First-principles data

PBE run on CaYAs [Pnma, no. 62] finished: density = 4.21 g/cm³, energy above competing phases = 217 meV/atom, cohesive energy = 3.85 eV/atom, states at Fermi level = 0.48 per eV per atom
r2SCAN+U run on Sr₂CrTcO₆ [Cmc2₁, no. 36] finished: density = 5.61 g/cm³, energy above competing phases = 64 meV/atom, states at Fermi level = 0.37 per eV per atom
r2SCAN+U run on orthorhombic bismuth nickelate finished: density = 9.09 g/cm³, energy above competing phases = 53 meV/atom, states at Fermi level = 0.42 per eV per atom
rev-vdW-DF2 run on BaMg₂Sb₂ [P-3m1, no. 164] finished: density = 4.43 g/cm³, energy above competing phases = -101 meV/atom [experiment: density = 4.47 g/cm³ (Al2CaSi2 type, X-ray density)]
r²SCAN run on Ca3YBN4 [C2/m] finished: density = 3.48 g/cm³, energy above competing phases = 11 meV/atom, cohesive energy = 5.38 eV/atom
r²SCAN run on La₃RhAu₅ [P-62m, no. 189] finished: density = 11.55 g/cm³, energy above competing phases = 37 meV/atom, cohesive energy = 4.64 eV/atom, states at Fermi level = 0.67 per eV per atom
PBE run on TiTa₂O₃ [P4/mmm, no. 123] finished: density = 10.37 g/cm³, energy above competing phases = 43 meV/atom, cohesive energy = 7.33 eV/atom, states at Fermi level = 0.18 per eV per atom
r²SCAN run on BaNi₂P₄ [Cmce, no. 64] finished: density = 5.09 g/cm³, energy above competing phases = 24 meV/atom, cohesive energy = 4.29 eV/atom, states at Fermi level = 0.34 per eV per atom
r2SCAN+D4 run on silver iodide [R3m, no. 160] finished: density = 6.04 g/cm³, energy above competing phases = 93 meV/atom [experiment: AgI (phase not stated): density = 5.69 g/cm³ (298 K)]
r²SCAN run on Ti₂Si [I4/mcm, no. 140] finished: density = 4.44 g/cm³, energy above competing phases = -1 meV/atom, cohesive energy = 5.39 eV/atom, states at Fermi level = 0.43 per eV per atom
r2SCAN+rVV10 run on Nb₂CBr₂ [R-3m, no. 166] finished: density = 6.35 g/cm³, energy above competing phases = -2 meV/atom, cohesive energy = 5.78 eV/atom, states at Fermi level = 0.21 per eV per atom
r²SCAN run on Ca₆MgHg₂ [P-62m, no. 189] finished: density = 3.69 g/cm³, energy above competing phases = 59 meV/atom, cohesive energy = 1.95 eV/atom, states at Fermi level = 0.92 per eV per atom